First-principles data

[HSE06 + spin-orbit coupling] ordered W0.5Mo0.5S2 (space group Cmm2), CB electrons: thermoelectric power at room temperature and a carrier density of 1e+18 cm⁻³ = -581 uV/K, thermoelectric power at room temperature and a carrier density of 1e+19 cm⁻³ = -386 uV/K, thermoelectric power at room temperature and a carrier density of 1e+20 cm⁻³ = -207 uV/K, thermoelectric power at room temperature and a carrier density of 1e+21 cm⁻³ = -66 uV/K
[HSE06 + spin-orbit coupling] RbKS (space group Pnma), CB electrons: thermoelectric power at room temperature and a carrier density of 1e+18 cm⁻³ = -345 uV/K, thermoelectric power at room temperature and a carrier density of 1e+19 cm⁻³ = -161 uV/K, thermoelectric power at room temperature and a carrier density of 1e+20 cm⁻³ = -45 uV/K
[r2SCAN + spin-orbit coupling] ScIrSi (space group Pnma), CB electrons (remark: The undoped crystal's own electrons and holes change the coefficient by 10 μV/K or more up to 10²¹ per cm³ at 300 K, up to 10²¹ at 600 K and up to 10²¹ at 900 K, and the second set's often at heavier doping and lower temperature too. Those values hang on the overlap, and on giving electrons and holes the same relaxation time. HSE06 gives these bands no gap): thermoelectric power at room temperature and a carrier density of 1e+18 cm⁻³ = -7 uV/K, thermoelectric power at room temperature and a carrier density of 1e+19 cm⁻³ = -7 uV/K, thermoelectric power at room temperature and a carrier density of 1e+20 cm⁻³ = -7 uV/K, thermoelectric power at room temperature and a carrier density of 1e+21 cm⁻³ = -9 uV/K
[r2SCAN + spin-orbit coupling] SrAg2Te2 (space group P-3m1), CB electrons: thermoelectric power at room temperature and a carrier density of 1e+18 cm⁻³ = -248 uV/K, thermoelectric power at room temperature and a carrier density of 1e+19 cm⁻³ = -91 uV/K, thermoelectric power at room temperature and a carrier density of 1e+20 cm⁻³ = -26 uV/K